DFT results

compound; space group; system; method; remark; result
clean GaP(001)-(2×4) in the mixed-dimer model; -; "reaction AsH3(g) → AsH2* + H* (dissociative adsorption; AsH2 goes to the Ga atom and H to the P atom) at the two atoms of one dimer (bare Ga and bare P), 2.36 nm² cell"; r2SCAN+rVV10; -; "zero-point vibrational contribution to the activation energy out of the adsorbed precursor state -0.10 eV; change in the transition-state energy on including ZPE, versus separated reactants -0.04 eV; ZPE shift of the initial-state adsorption energy (before reaction) 0.06 eV; difference in zero-point energy between the product and the separated reactants (product minus reactants) 0.05 eV"
m-ZrO2; -; vacancy–vacancy complex (V_{O}–V_{O}), charge -1, spin 1/2, on the O site with 4 Zr at a mean 2.21 Å and the O site with 4 Zr at a mean 2.21 Å, about Ci symmetry, nucleus: O with 3 Zr at 2.05 to 2.15 Å, 3.69 Å from the atom with the most spin, mean of 2 alike; DD-PBE0 on HSE06 geometries; -; "isotropic ¹⁷O hyperfine constant A_iso -2.84 MHz; anisotropic ¹⁷O hyperfine coupling constant b (A∥ = a + 2b) -0.49 MHz; ¹⁷O quadrupole coupling constant -0.50 MHz; net spin within the atom's Voronoi cell 0.015 electrons"
H/Si(111) at a coverage of one H on every top-layer Si atom; -; "etch step (*Si)Si(OH)3 + H2O(g) + H2O(g) → *SiH + H2O(g) + Si(OH)4(g) (H2O breaking the last Si-Si back bond, with a second H2O as the proton's relay; once the site has reacted with 2 H2O), 1.15 nm² cell"; RPBE//r2SCAN+rVV10; "not checked against measurements; may include the relief of strain in an etched pit"; "overall reaction energy (isolated reactants to isolated products) -1.84 eV; final-state energy relative to the separated reactants (products still adsorbed) -1.63 eV; desorption energy E_des of both gas-phase products -0.21 eV"
(101) surface of α-cristobalite SiO2 at an initial F coverage of 4.9 nm⁻² and an added HF coverage of 3.7 nm⁻²; -; 1.63 nm² cell; r2SCAN+rVV10; a rebuilt layer, which a real surface needn't reach; "mean Bader charge before the modification, lifted surface Si bonded to 1 F of the added atoms 3.37 e; post-modification mean Bader charge, lifted surface Si bonded to 1 added F 3.37 e; ⟨d(Si–O)⟩ before modification (unbroken back bonds, lifted surface Si bound to 1 added F) 1.612 Å; average length of the intact Si–O back bonds after surface modification (lifted surface Si bonded to 1 added F) 1.616 Å"
Al3Sc; Pm-3m; iridium incorporated on the aluminum sublattice; RPBE; not checked against measurements; "defect formation energy relative to the lowest-energy Ir site at the Al-rich limit where a native defect becomes spontaneous 0.00 eV; defect formation energy relative to the lowest-energy Ir site at the Sc-rich limit where a native defect becomes spontaneous 0.00 eV; defect formation energy relative to the lowest-energy Ir site, with chemical potentials halfway between their extremes 0.00 eV"
gaseous SnHEt2⁺; -; singlet, cation of: diethylhydridotin; ωB97X-D3(BJ); -; "center–ligand internuclear distance R(Sn–H) 1.699 Å; center–ligand internuclear distance R(Sn–C) 2.109 Å; C-Sn-C bond angle 124 deg; smallest angle subtended at tin by its carbon and hydrogen neighbours 118 deg; widest angle at tin between Sn–C and Sn–H bonds 119 deg"
Pca2₁ Hf0.5Zr0.5O2 with In on 12.5% and Nb on 12.5% of the cation sites; -; stress-free, one quasi-random Hf12Zr12In4Nb4O64 cell; DFT-PBEsol; not checked against measurements; "isotropic aggregate bulk modulus, (K_V + K_R)/2 187 GPa; Hill average of the shear modulus, μ_H 98 GPa"
amorphous-phase Ga2O3; -; "Ga atom (neighbours O at 1.90, 1.94, 1.95, 1.97 and 1.98 Å; nearest metal Ga at 2.76 Å; 4.47 Å from the defect) at an O vacancy (charge +1; the missing O was bonded to 3 Ga; nearest metals Ga at 1.9 Å, Ga at 2.3 Å, Ga at 2.9 Å, Ga at 3.2 Å and Ga at 3.5 Å)"; HSE06 on r2SCAN geometries; "a learned potential made the glass; this form is never the stable one in HSE06"; "s-channel spin population in the atom's projector augmented-wave sphere 0.001 electrons; p component of the local spin magnetization in the PAW sphere -0.001 electrons; on-site d spin population (PAW sphere) 0.000 electrons"
amorphous SiO2 with one OH group to six Si (modelled as Si36O75H6); -; one N2 molecule, at one cell's bottleneck, centred 0.96 Å from the nearest atom of the undisturbed glass, closest contact N to H 2.12 Å; r2SCAN+rVV10; "not checked against measurements; the glass is a bond-switching model; the barrier is only a lower bound for its path"; "permeation barrier (highest point on the lowest-barrier path through the glass, relative to the free gas) 0.76 eV; diffusion activation energy E_D (maximum along the most favourable pathway through the glass, measured from the most stable site) 1.02 eV; ZPE correction to the activation energy of permeation 0.04 eV"
the reaction Mo(C6H6)* + O* → Mo(cyclo[CCHCHCHCHCH])* + OH* on Mo(321); -; -; harmonic transition-state theory on optB88-vdW//rev-vdW-DF2; "the same calculation in rev-vdW-DF2 missed its lab check on barriers; the barrier may be far too high, as the path may not begin at the reactant's lowest pose"; "log10 of the forward reaction rate per site in s⁻¹ at unit coverages and 200 °C -1.8; log10 of the forward reaction rate per site in s⁻¹ at unit coverages and 300 °C 0.8; log10 of the forward reaction rate per site in s⁻¹ at unit coverages and 400 °C 2.7; log10 of the reverse rate constant in s⁻¹ at 300 °C, per site at unit coverages 4.0"
La-doped tetragonal ZrO2 (P42/nmc, 6.25% cation substitution, 1.56% of O sites vacant for charge compensation) with dopants sequentially filling adjacent cation planes perpendicular to the b axis of the polar phase; -; stress-free, Zr30La2O63 cell; r2SCAN+rVV10; -; volume/cation 34.19 Å^3
low-k organosilicate glass (SiCOH) with a 1:3 CH3:Si ratio (Si30C10O55H30 supercell); -; reaction Si-CH3 + HCl → Si-Cl + CH4 of one molecule with one Si-CH3 bond, lowest found in a search over such bonds; rev-vdW-DF2 on r2SCAN+rVV10 geometries; "barely checked against measurements; the glass is a bond-switching model; probably about 0.2 eV too low, to judge by coupled cluster on molecules"; saddle-point energy (isolated molecule + pristine glass taken as zero) 1.47 eV